HSE06+D3 gives TlCl$_{2}$Br (Cm) (P = 4.5 GPa) a longest Tl–X distance (X = first-shell neighbor) of 2.683 Å and a ΔV/V$_{0}$ of -18.94 %.
r²SCAN gives KTlTeSe4 (Cm) (+2.4% biaxial strain in the (001) plane) a longest Tl–X distance (X = first-shell neighbor) of 3.923 Å and an ε$_{zz}$ (z normal to the (001) plane) of -1.812 %.
r²SCAN predicts that LiTlCl$_{2}$ (lithium thallium chloride) (Cmcm) (biaxially strained by +3% in the (010) plane) has a longest Tl–X distance (X = first-shell neighbor) of 3.274 Å and an ε$_{zz}$ (z normal to the (010) plane) of -3.241 %.
r2SCAN+rVV10 predicts that TlWOBr$_{4}$ (C2/m) (biaxially strained by -0.8% in the (100) plane) has a longest Tl–X distance (X = first-shell neighbor) of 3.346 Å and an ε$_{zz}$ (z normal to the (100) plane) of 0.676 %.
HSE06 predicts that Rb$_{2}$TlI$_{3}$ (rubidium thallium iodide) (Immm) has a longest Tl–X distance (X = first-shell neighbor) of 3.663 Å.
r²SCAN gives KTlSeS (Ima2) (+1.5% uniaxial strain along [010]) a longest Tl–X distance (X = first-shell neighbor) of 2.688 Å and an average lateral strain of -0.255 %.